Computed values

Cr₂S₅Sn₂ (Pc) | r²SCAN+rVV10 (remark: the magnetic order is undecided) | maximum local magnetic moment 2.77 μ_B | Js 0.38 T | min(E_non-FM) − EFM 0.0 meV per magnetic atom